RPBE ΔSCF on r²SCAN+rVV10 geometries run on O(2×2)/Ru(0001) surface with hcp-site O at 1/4 ML coverage, F atom (in FN; bonded to N) of reacted NF3 (split into FN (on Ru) and 2 × F (on Ru)), areal coverage of 0.99 per square nanometer (remark: its lab check passed, but had no case like this; other products may be lower) finished: core-level F 1s binding energy (from the Fermi level, calibrated to one measured line) = 684.22 eV
r²SCAN+rVV10 run on SiO2 (amorphous, ordinary density, from bond switching), reaction Si-O + NH3 → Si-NH2 + H-O of one molecule with one Si-O bond, attack on the Si of an SiO4 unit at one 1.63 Å bond chosen for a low saddle point, leaving O shared by 2 Si with a bridging angle of 133° (remark: the glass is a bond-switching model) finished: zero-point correction to the transition-state energy (relative to the free gas and the empty glass) = 0.06 eV, zero-point correction to the reaction energy (from the free gas and the empty glass) = 0.08 eV
r²SCAN+rVV10 run on Cl-terminated m-HfO2(-111) (9.2 Cl nm⁻²), reaction Hf* + NMe3(g) → Hf(NMe3)* at a top Hf atom (originally bonded to 4 O and 3 Cl), cell area 1.31 nm² (remark: not checked against measurements; includes the strain of a crowded layer; may include a rearrangement of the surface) finished: reaction energy of the ligand's uptake = -1.40 eV
LAK on r²SCAN geometries run on melt-quenched amorphous InGaZnO4 (quench rate 270 K/ps), Ga atom (bonded to 4 O; 2.60 Å from the defect) at interstitial H (charge +1; as a hydroxyl; nearest metals Zn at 2.4 Å, In at 2.6 Å, Ga at 2.6 Å, In at 2.8 Å and In at 2.9 Å) (remark: such values missed their lab check; a learned potential made the glass) finished: quadrupole coupling C_Q of ⁷¹Ga = 17.5 MHz
r²SCAN+rVV10 run on (0001)-oriented LaF3 surface, ligand transfer F* + SiBr4 → Br* + SiFBr3, which hands Br to a top La atom (originally bonded to 9 F), cell area 1.33 nm² finished: length of the new Br-La bond in the product = 3.07 Å
r²SCAN on r²SCAN+rVV10 geometries run on Ta-doped 2H-MoSe2 (P63/mmc) with 2% of Mo sites substituted (3.2×10²⁰ cm⁻³), non-SOC calculation, bulk layered phase, ordered array of charge-neutral dopants, undoped lattice constants from r2SCAN+rVV10 (remark: not checked against measurements) finished: energy of the conduction valley at 0.25 of the way from K to H relative to the band edge (undoped host) = 0.179 eV, change on doping in the energy of the conduction valley at 0.25 of the way from K to H relative to the band edge = 0.003 eV, depth of the valence valley at K below the valence band edge (undoped host) = 0.323 eV, change on doping in the depth of the valence valley at K below the valence band edge = -0.041 eV
rev-vdW-DF2 run on dissociation of adsorbed CHCO into adsorbed CHC and O on Mo(321) finished: C-O distance in the transition state (breaking bond) = 1.70 Å, magnitude of the transition state's imaginary frequency (rigid slab) = 490 cm-1, net Bader charge on the adsorbate in the transition state = -1.85 e, zero-point correction to the forward barrier = -0.06 eV
r2SCAN run on polar orthorhombic ZrO2 (No. 29) with Y on 12.5% of cation sites, filling adjacent cation planes perpendicular to the b axis one after another, and compensating vacancies on 3.12% of O sites, zero stress, Zr28Y4O62 supercell, lowest-energy unconstrained polarization switching path found for 32 formula units (remark: not checked against measurements; the polar phase is strongly distorted) finished: switching barrier = 6.8 meV per formula unit